Calculated properties

We ran LAK on r2SCAN geometries on an In atom (neighbours O at 2.13, 2.16, 2.17, 2.17, 2.18 and 2.20 Å; nearest metal In at 3.09 Å; 4.69 Å from the defect) at an O vacancy (charge +1; the missing O was bonded to 3 In and 1 Ga; nearest metals In at 2.0 Å, In at 2.1 Å, In at 2.4 Å, Ga at 2.4 Å and Ga at 2.9 Å) in amorphous InGaZnO4 (remark: a learned potential made the glass; this form is never the stable one in HSE06) and found that its net s spin on the atom (in its PAW sphere) is 0.003 electrons, its net p spin on the atom (in its PAW sphere) is 0.002 electrons and its net d spin on the atom (in its PAW sphere) is 0.001 electrons.
We ran r2SCAN+rVV10 + harmonic transition-state theory on rescaled r2SCAN geometries and vibrations on H<sub>i</sub> migration in AlTi [#123] (over-barrier hopping only, along the fastest axis, (001) in-plane) (remark: not checked against measurements; run without spin, though r2SCAN would give the crystal moments) and found that its log10 of the diffusivity in m²/s (100 °C) is -14.1, its log10 of the diffusivity in m²/s (400 °C) is -10.5, its log10 of the diffusivity in m²/s (800 °C) is -8.9, its activation energy of diffusion (Arrhenius slope at 400 °C) is 0.58 eV and its log10 of the diffusion prefactor D0 in m²/s (400 °C) is -6.1.
We ran PBEsol on H in an interstitial position in m-O<sub>2</sub>Zr (in the q = +1 charge state) and found that its distance from H to Zr (the nearest Zr) is 2.36 Å, its stretching force constant between H and Zr (the nearest Zr) is 2.5 eV/Å², its distance from H to O (the 4th nearest O) is 2.47 Å and its stretching force constant between H and O (the 4th nearest O) is -0.6 eV/Å².
We ran r2SCAN+rVV10 on Ta_2 on TiN(111) whose next N layer is fully replaced by O (most stable horizontal arrangement) (remark: an idealized termination) and found that its shortest Ta-Ta distance within the cluster is 2.42 Å, its shortest distance to a surface O atom is 1.93 Å, its net Bader charge on the cluster is 1.83 e, its net Hirshfeld spin moment on the cluster is 0.7 μB and its adhesion energy against the free cluster frozen in this shape (positive if bound) is 6.33 eV.
We ran optB88-vdW//rev-vdW-DF2 on the reaction Mo(N(CH3)2)* + H* → Mo* + HN(CH3)2* on Mo(110) (remark: the same calculation in rev-vdW-DF2 missed its lab check; the saddle is only one stage's, and another may be higher; DFT didn't follow the whole path) and found that its activation barrier from the separately adsorbed reactants is 1.29 eV.
When an F atom (in a molecule with no bond to the surface; bonded to S; F-S 1.57 Å) of intact adsorbed SF4 on amorphous Al<sub>2</sub>O<sub>3</sub> with 7.2 OH groups/nm² (adsorption density 0.90 nm⁻²) is calculated with r2SCAN ΔSCF on r2SCAN+rVV10 geometries (remark: not checked against measurements; one small patch, and a learned potential made the glass; the surface is metastable, as it has a lower form; partly dissociated, with a bond stretched by over 18%; at best metastable, as a reacted form is lower; less sure, as electrons probably drifted into a level that the hole pulls down), the core-level F 1s binding-energy shift (relative to F bonded to S in gaseous SF4, 1.66 Å from its heavy neighbour) is 1.20 eV and the final-state (screening) part of the F 1s shift (relative to F bonded to S in gaseous SF4, 1.66 Å from its heavy neighbour) is -1.17 eV.
We ran CCSD(T)//ωB97X-D3(BJ) on gaseous dmae (name: 2-dimethylaminoethoxyl radical) and found that its adiabatic electron affinity is 1.84 eV.
When the reaction HfCp(NMe2)3 → Hf(C5H5)(NMe2)2* + NMe2* (HfCp(NMe2)3 = (cyclopentadienyl)tris(dimethylamido)hafnium) at a full inhibitor layer of methanethiol (bound by MeSH → CH3S* + ½ H2; 6.3 per nm²), less one molecule per cell, on pristine Ru(0001) (1.57 nm² slab cell, gas phase at 10 Pa) is calculated with transition-state theory on r2SCAN+rVV10 (remark: not checked against measurements; the inhibitors move aside, over an unknown barrier; with estimated vibrations), the log10 of the prefactor of the reaction from the adsorbed state in s⁻¹ (250 °C) is 8.4 and the log10 of the rate constant of the reaction from the adsorbed state in s⁻¹ (250 °C) is -10.1.
When InLi<sub>2</sub> [#63] (at the r2SCAN equilibrium geometry, lattice constants ordered c < a < b) is calculated with LAK + Boltzmann transport with a constant relaxation time (remark: the same calculation in r2SCAN missed its lab check on Hall coefficients for a constant mean free path), the ordinary weak-field Hall coefficient at 295 K (negative if electron-like) (field along a) is 1.71 ×10⁻¹⁰ m³/C, the ordinary weak-field Hall coefficient at 295 K (negative if electron-like) (field along b) is 0.625 ×10⁻¹⁰ m³/C, the ordinary weak-field Hall coefficient at 295 K (negative if electron-like) (field along c) is 1.65 ×10⁻¹⁰ m³/C and the ordinary weak-field Hall coefficient at 295 K (negative if electron-like) (averaged over directions) is 1.33 ×10⁻¹⁰ m³/C.
When the reaction COOH* → CO2* + H* on Mo/Si-terminated tetragonal MoSi2(110) is calculated with RPBE//rev-vdW-DF2, the activation barrier from the adsorbed reactant is 0.88 eV.
When the cleavage of the Si–C bond in Si(OH)<sub>3</sub>-CH<sub>2</sub>SiH<sub>3</sub> (model cluster for SiC or SiCO) by aqueous F⁻ (plus 3 explicit H2O, etchant conc. 1 M, proceeding associatively) is calculated with ωB97M-V/C-PCM//B3LYP-D4 (remark: this method missed its lab check; in ωB97M-V/SMD it lies below a neighboring minimum, so is no barrier from that side), the Gibbs energy of the first transition state relative to the separated reactants (Si-F forms, 25 °C) is 47.4 kJ/mol.
We ran HSE06 on interstitial Co inside the layer in free-standing monolayer 2H-WS2 (remark: the same atoms are lower as another defect; a hybrid suits the metal reservoir poorly; not checked against measurements) and found that its formation energy when neutral (from hcp Co) is 6.26 eV.
We ran transition-state theory on RPBE//r2SCAN+rVV10 on the reaction GeH3* + H* → GeH2* + H2(g) (elimination from an adsorbed fragment; the group's H leaves with the other site's H) at two bonded surface atoms (Si-GeH3 and Si-H) on Si(110) with H termination away from the reaction site (lateral cell area of 1.25 nm²) (remark: not checked against measurements; may be too high, as the path was followed without spin) and found that its log10 of the rate constant of crossing the barrier in s⁻¹ (400 °C) is -3.1, its log10 of the rate constant of crossing the barrier in s⁻¹ (600 °C) is 0.6, its log10 of the rate constant of crossing the barrier in s⁻¹ (800 °C) is 3.0 and its log10 of the rate constant of crossing the barrier in s⁻¹ (1000 °C) is 4.6.
We ran ωB97X-D3(BJ) on the gas-phase silylation TS for ZrCl<sub>4</sub> + Si<sub>2</sub>H<sub>6</sub> → Zr(SiH<sub>3</sub>)Cl<sub>3</sub> + SiH<sub>3</sub>Cl (reaction path with 2S+1 = 1) and found that its magnitude of the imaginary frequency is 199 cm-1, its Zr-Si distance (additional bond between the two reactants) is 2.83 Å, its Zr-Si Mayer bond order (additional bond between the two reactants) is 0.34, its Zr-H distance (additional bond between the two reactants) is 2.24 Å, its Zr-H Mayer bond order (additional bond between the two reactants) is 0.18 and its total Hirshfeld charge on the first reactant's atoms is -0.08 e.
We ran RPBE on adsorbed Au cluster of size n = 2 on W(110) (no chemical reaction with the support) (remark: the same calculation in r2SCAN+rVV10 missed its lab check) and found that its energy of the heaped or upright form less the flat-lying form is 1.54 eV.
We ran HSE06 on polar orthorhombic (Pca21) Hf0.5Zr0.5O2 with La on 3.12% of the cation sites, Al on 3.12% of the cation sites and compensating vacancies on 1.56% of the O sites (stress-free, one quasi-random Hf15Zr15LaAlO63 cell, single domain, axis 1 the long one and 3 along the polarization as counted from fluorite) (remark: not checked against measurements) and found that its piezoelectric constant d33 is -2.0 pm/V, its piezoelectric constant d31 is -3.3 pm/V, its piezoelectric constant d32 is -2.7 pm/V, its piezoelectric constant d15 is -3.2 pm/V, its piezoelectric constant d24 is 5.3 pm/V and its piezoelectric constant d33,f of a clamped film (along c) is -3.74 pm/V.
We ran r2SCAN+rVV10 on a freestanding (100)-oriented HfO<sub>2</sub> thin film 6 cation layers thick, cut from the ferroelectric orthorhombic Pca2_1 phase (c as the polar axis, uptake of 1 HCl per surface in a 25 Å² cell) (remark: not checked against measurements) and found that its mean cation Bader charge in cation layer 1 (counted from the surface, mean of both faces) is 2.60 e, its mean cation Bader charge in cation layer 2 (counted from the surface, mean of both faces) is 2.66 e and its mean cation Bader charge in cation layer 3 (counted from the surface, mean of both faces) is 2.66 e.
We ran LAK on r2SCAN geometries on an H atom (neighbours Zn at 1.77 Å (which has 4 O); nearest O at 2.46 and 2.54 Å) with the most spin in its sphere at interstitial H (charge 0; as H on metal; nearest metals Zn at 1.8 Å, Ga at 2.4 Å, Ga at 2.6 Å, Ga at 3.1 Å and Ga at 3.3 Å) in amorphous In-Ga-Zn oxide (In:Ga:Zn = 1:3:2) (remark: a learned potential made the glass; this form is never the stable one in HSE06) and found that its net s spin on the atom (in its PAW sphere) is 0.284 electrons.
We ran r2SCAN on r2SCAN+rVV10 geometries on Lu in place of Al at the 180° domain wall on (21-30) in wurtzite AlN (an IDB* with a kink every 2½ cells, whose step moves those kinks, charge 0, one defect per 82 Å² of wall) (remark: not checked against measurements) and found that its binding energy to the wall (positive if they attract) is 0.041 eV and its size of its energy difference between the two domains is 0.000 eV.
When t-BaTiO<sub>3</sub>(001) (space group P4mm) between Co-terminated CoAl(001) electrodes in short circuit (16 cation planes thick, ending in TiO2 below and BaO above, CsCl-type CoAl strained to fit the film, abrupt single-domain model, polarized toward the top interface) is calculated with r2SCAN+rVV10 (remark: the same calculation in HSE06 missed its lab check; carriers spilled into the film in r2SCAN+rVV10, so barriers and fields reflect a pinned band edge, not the interface), the electron barrier (interface that the polarization points away from) is 0.48 eV, the electron barrier (interface that the polarization points toward) is -0.21 eV, the hole barrier (interface that the polarization points away from) is 1.73 eV and the hole barrier (interface that the polarization points toward) is 2.42 eV.
When the γ-line for a rigid shift of 1/2[1-11] on the (110) plane of AlFe [#221] is calculated with r2SCAN (remark: not checked against measurements), the unstable stacking fault energy (also relaxed sideways) is 781 mJ/m² and the fraction of the slip at the energy's maximum (also relaxed sideways) is 0.52.
We ran r2SCAN+rVV10 with HSE06 band edges on interstitial Si in alpha-GeTe [R3m] (remark: a lower state may be missing; spin-orbit coupling matters here, and is left out; a charge may not be stable; the guest may have taken a host atom's site; this method missed its lab check) and found that its transition level above valence band (+2/+1) is 0.24 eV and its transition level below conduction band (+2/+1) is 0.48 eV.
We ran r2SCAN ΔSCF on r2SCAN+rVV10 geometries on a surface Co atom (bonded to 7 Si, and to Sn of the adsorbate; 0.4 Å below the adsorbate-free surface's top heavy atom) beside reacted Sn(NMe2)4 (split into C6H18N3Sn (on Co and Si) and C2H6N (on Si)) on adsorbate-free (111) surface of CoSi<sub>2</sub> with Si/Co/Si as its top three atomic layers (adsorption density 0.91 nm⁻²) (remark: its lab check passed, but had no case like this; other products may be lower) and found that its core-level Co 2p3/2 binding-energy shift (relative to the substrate's own line) is -0.21 eV, its initial-state part of the Co 2p3/2 shift (relative to the substrate's own line) is -0.06 eV and its final-state (screening) part of the Co 2p3/2 shift (relative to the substrate's own line) is -0.15 eV.
When a Si–O defect pair (Si<sub>La</sub>–O<sub>i</sub>) in hexagonal La<sub>2</sub>O<sub>3</sub> [#164] (lowest-energy configuration for each charge state) is calculated with HSE06 (remark: the supercell may bias an open shell's anisotropy; not checked against measurements), the lowest principal value of the elastic dipole (positive if it expands the crystal) (charge +2, Fermi level at the valence band top) is -4.2 eV, the middle principal value of the elastic dipole (positive if it expands the crystal) (charge +2, Fermi level at the valence band top) is 0.5 eV and the highest principal value of the elastic dipole (positive if it expands the crystal) (charge +2, Fermi level at the valence band top) is 13.7 eV.
When gaseous BMe2(O2CH) (name: (formato)dimethylborane) is calculated with binary-encounter-Bethe (BEB) theory on Hartree-Fock orbitals with an ωB97M-V threshold (remark: not checked against measurements), the total electron-impact ionization cross section at 12 eV is 0.0962 Å², the total electron-impact ionization cross section at 15 eV is 0.728 Å², the total electron-impact ionization cross section at 20 eV is 3.01 Å², the total electron-impact ionization cross section at 30 eV is 6.88 Å², the total electron-impact ionization cross section at 50 eV is 10.5 Å² and the total electron-impact ionization cross section at 70 eV is 11.5 Å².
We ran PBEsol on Lu- and Ta-codoped o-ZrO<sub>2</sub> (Pca2₁), Lu at 3.12% and Ta at 3.12% of the cation sublattice (fully relaxed, single Zr<sub>30</sub>LuTaO<sub>64</sub> SQS) (remark: not checked against measurements) and found that its mean optical permittivity is 5.52.
We ran ωB97X-D3(BJ) on gaseous TaF(NH2)⁺ (triplet, cation of: amidofluorotantalum) (remark: a ground state's spin is unsure) and found that its Ta-F distance is 1.823 Å, its Ta-N distance is 1.904 Å and its F-Ta-N angle is 121 degrees.
When an O atom (bonded to 3 Ga; 3.77 Å from the defect) at interstitial H (charge +1; as a hydroxyl; nearest metals Ga at 2.4 Å, Ga at 2.5 Å, Zn at 2.8 Å, Zn at 2.9 Å and Zn at 3.3 Å) in amorphous gallium zinc oxide with an atomic Ga:Zn ratio of 2:1 is calculated with LAK on r2SCAN geometries (remark: such values missed their lab check; a learned potential made the glass; includes a lasting rearrangement of the glass), the quadrupole coupling C_Q of ¹⁷O is 5.73 MHz.
When the gas-phase dissociation GaMe(OiPr) → Ga(OiPr) + CH3 is calculated with PBE0-D3(BJ)//ωB97X-D3(BJ) (remark: not checked against measurements), the bond dissociation energy at 0 K is 0.93 eV.
When an isolated [100] wire in vacuum, 0.79 nm in diameter, of Ta [#229] (9 atoms per unit cell) is calculated with RPBE on rescaled r2SCAN geometries (remark: not checked against measurements), the excess energy over the bulk crystal (0 K) is 1.392 eV/atom and the excess energy per nominal surface area (0 K) is 2.39 J/m².
We ran HSE06-D3(BJ)//r2SCAN+rVV10 on the ligand transfer F* + AlCl(CH3)2 → CH3* + AlFCl(CH3), which hands CH3 to a top In atom (originally bonded to 6 F) on InF<sub>3</sub>(01-12) (A = 1.17 nm² per surface cell) (remark: r2SCAN+rVV10 missed its lab check on barriers) and found that its activation barrier (from the adsorbed state) is 0.43 eV, its transition-state energy (relative to the separated reactants) is -1.74 eV, its reverse barrier (from the adsorbed products) is 0.27 eV and its overall barrier (largest rise from any state to a later one, desorption included) is 1.76 eV.
When the reaction Ru(PhEt)(Et-chd·H)* + H2 → RuH(PhEt)* + Et-chd·H2 on O-Ru(PhEt)(Et-chd·H)* on a-SiO<sub>2</sub> (4.1 OH per nm²), formed by reaction of Ru(PhEt)(Et-chd) with O-H* (1.45 nm² slab cell, gas phase at 10 Pa) is calculated with transition-state theory on optB88-vdW//r2SCAN+rVV10 (remark: not checked against measurements; a higher saddle may lie on the way; a lower path may exist; one patch of a glass that a learned potential made; the precursor's own reaction is doubtful; the slab has a lower form), the log10 of the net rate per site in s⁻¹, ignoring competing reactions (150 °C) is -6.1, the log10 of the net rate per site in s⁻¹, ignoring competing reactions (250 °C) is -4.3, the log10 of the net rate per site in s⁻¹, ignoring competing reactions (350 °C) is -3.0 and the log10 of the net rate per site in s⁻¹, ignoring competing reactions (450 °C) is -2.1.